Simulation summary

| Crystal | Symmetry | Case | Theory | Surface energy σ [J/m2] |
|---|---|---|---|---|
| H₃O₂ | #15 | (44-1) surface plane | r2SCAN+rVV10 | 0.24 |
| AgCuAl₂Te₄ | #82 | (101) surface plane | DFT (r2SCAN) | 0.36 |
| Fe₇PtN₂ | #225 | (100) surface plane | DFT (r2SCAN) | 1.87 |
| Nb10C7 | C2/m | (130) surface | DFT (r2SCAN) | 2.68 |
| YScO₂(O₂) | #8 | (201) surface plane | DFT (r2SCAN) | 1.04 |
| Hf₅Ge₃N | #193 | (10-11) surface plane | DFT (r2SCAN) | 1.99 |
| Fe₅Pd | #65 | (010) surface plane | DFT (r2SCAN) | 2.03 |
| SrNdAlO₄ | #107 | (100) surface plane | DFT (r2SCAN) | 1.46 |